[r2SCAN+rVV10] slab model of the cubic HfO2 (100) surface (Fm-3m, free-standing, 6 cation layers), bare, held to its symmetry (remark: not checked against measurements): energy of the crystal that it was cut from relative to the bulk monoclinic (P21/c) phase = 203.1 meV per cation
[LDA on r2SCAN+rVV10 geometries] free-standing (101) slab of polar orthorhombic (Pca21) Hf0.5Zr0.5O2 with 8 cation layers, polar axis c, Hf and Zr in alternate planes, with 2 × (OH⁻ added on the positive face and H⁺ added on the negative face) per 37 Å² cell (remark: not checked against measurements): energy of the crystal that it was cut from relative to the bulk monoclinic (P21/c) phase = 43.3 meV per cation
[LDA on r2SCAN+rVV10 geometries] a free-standing (110) film of 6 cation layers cut from tetragonal (P42/nmc) ZrO2, indexed on a 3.6 × 3.6 × 5.2 Å cell, with 1 HCl taken up on each face per 26 Å² cell (remark: not checked against measurements): energy of the crystal that it was cut from relative to the bulk monoclinic (P21/c) phase = 54.7 meV per cation